Calculated properties

Q: What does LDA on PBEsol geometries give for randomly distributed substitutional Re on Cu sites in Cu in Fm-3m (12.0 for every 100 atomic sites of the perfect crystal)?
A: The density of states at the Fermi level is 0.48 states/(eV atom).

Q: What does RPBE on rescaled PBEsol geometries give for an isolated [100] nanowire with a diameter of 0.48 nm, made of Ni in Fm-3m (6 atoms per unit cell)?
A: The density of states at the Fermi level is 1.22 states/(eV atom).

Task: estimate the r2SCAN on PBEsol geometries result for randomly distributed substitutional Nb on Ti sites in TiSi2 in Fddd (Ti-site fraction 36%, overall site fraction 11.9/100).
Answer: density of states at the Fermi level 0.18 states/(eV atom)

Q: What does LDA on PBEsol geometries give for randomly distributed substitutional Ta on Ti sites in TiN in Fm-3m (Ti-site fraction 24%, overall site fraction 12.0/100)?
A: The density of states at the Fermi level is 0.44 states/(eV atom).

Q: What does r2SCAN give for a suspended (110)-oriented film, 1.25 nm in thickness, of Al2Pt in Fm-3m (6-atomic-layer-thick film)?
A: The density of states at the Fermi level is 0.426 states/(eV atom).

Q: What does PBEsol on rescaled r2SCAN geometries give for a free-standing 1.01 nm diameter [0001] nanowire of NbSi2 in P6222 (36 atoms per repeat, as Nb12Si24) (remark: partly reconstructed from the ideal cut; functionals differ widely on its moments; its moments gain little, and may vanish with more k-points)?
A: The density of states at the Fermi level is 0.695 states/(eV atom).

Task: estimate the RPBE on rescaled r2SCAN geometries result for an isolated [110] nanowire with a diameter of 2 nm, made of WSi2 in I4/mmm (wire stoichiometry W36Si70, 106 atoms in the 1D unit cell).
Answer: density of states at the Fermi level 0.470 states/(eV atom)

Task: estimate the RPBE on rescaled r2SCAN geometries result for a free-standing 1.71 nm diameter [100] nanowire of NbP in I41md (48 atoms per repeat, as Nb24P24).
Answer: density of states at the Fermi level 0.561 states/(eV atom)